Simulation summary

## U₂Ni₃Si (P6₃/mmc)
DFT (r2SCAN) results
net moment: 0.00 μB per atom

## Zn₂Ni₃TeO₈ (R3̄m)
DFT (r2SCAN) results
density: 6.14 g/cm³
energy above competing phases: -12 meV/atom
cohesive energy: 4.32 eV/atom

## AuTaCl₇ (P1)
hybrid DFT (HSE06) results
computed least direct gap: 2.29 eV

## CrVTe₂I (Pnma)
DFT (r2SCAN) results
energy of formation: -0.57 eV per atom

## HfOsGe (Pnma)
DFT (PBE) results
density: 14.53 g/cm³
energy above competing phases: 42 meV/atom
cohesive energy: 6.73 eV/atom
states at Fermi level: 0.07 per eV per atom

## SrCu₂GeSe₄ (Ama2), compare: mixture
DFT-LDA results
volume in LDA: 22.25 Å³ per atom
formation energy in LDA: -0.695 eV per atom

## Na₂GeVO₅ (P4/nmm)
hybrid DFT (HSE06) results
energy of formation: -2.13 eV per atom

## W₂CoB₂ (Immm)
r2SCAN+rVV10 results
net moment: 0.00 μB per atom

## SrGe₂Br₆ (R3)
optB88-vdW results
net moment: 0.00 μB per atom

## Mn₄Mo₃O₁₃ (I4̄2m)
DFT (PBE) results
computed band gap: 1.82 eV

## AgAsO₃ (P1̄)
DFT (PBEsol) results
net moment: 0.00 μB per atom

## Ni₆SiO₈ (Fm3̄m)
r2SCAN+U results
lead of parallel spins over the best other order: -96 meV per magnetic atom